First-principles data

| compound | symmetry | functional | calculated smallest direct gap [eV] |
|---|---|---|---|
| CdZnS2 | I-42d | HSE06@PBE | 2.401 |